DFT results

Task: estimate the revPBE result for the (11-20) surface of CoNiSi4 in R-3m (7.5 Å film).
Answer: density of states within about 0.2 eV of the Fermi level 0.378 states/eV per atom

Task: estimate the PBEsol result for orthorhombic Fe₄Cu₂PtNi in Amm2.
Answer: formation energy 0.03 eV/atom

Q: What does PET-OMAD-S (machine-learned potential) give for orthorhombic HfTiN in Pmn2₁?
A: The shear modulus (Hill average) is 110.0 GPa and the Young's modulus (Hill average) is 273.7 GPa.

Task: estimate the PBE+D3(BJ) result for a (001) slab of K2NiF4-type barium orthoplumbate (19.9 Å thick film).
Answer: ionization energy 3.96 eV

Q: What does r2SCAN+rVV10 give for Cu6GaSn in P-6m2?
A: The theoretical band gap is 0.00 eV.

In experiments on ThS (Fm-3m), the work function is 3.4 eV (Richardson value, A = 100 A/cm2K2, thermionic emission).
Task: estimate the PBEsol result for a (110) slab of NaCl-type thorium monosulphide (6.0 Å thick film).
Answer: work function 3.13 eV

Task: estimate the PBE result for a (11-20) slab of rhombohedral Li₄Cl₃Br in R-3m (3.7 Å thick film).
Answer: mean distance to the nearest neighbour 2.311 Å, distance between the film's outermost nuclei 2.416 Å and shortest distance between two atoms 2.282 Å

Q: What does PBE give for a (11-20) slab of rhombohedral CsCrS₂ in R-3m (7.3 Å thick film)?
A: The ionization energy is 2.71 eV.

Task: estimate the r2SCAN result for a (010) slab of monoclinic Ga₃AlP₂As₂ in Cm (3.9 Å thick film).
Answer: ionization energy 5.74 eV

Task: estimate the PBEsol result for a (11-20) slab of trigonal In₂AsSb in P3m1 (4.4 Å thick film).
Answer: ionization energy 5.15 eV

Q: What does SCAN give for Nb substituting for Ta in TaMo2N3 in Pmm2 (25% Nb)?
A: The density of states within about 0.4 eV of the Fermi level is 0.419 states/eV per atom.

Task: estimate the PET-OMat-S (machine-learned potential) result for the neutral oxygen self-interstitial (Oᵢ) in rock-salt zinc(II) oxide in Fm-3m (32-atom supercell, Zn-rich conditions).
Answer: formation energy 4.35 eV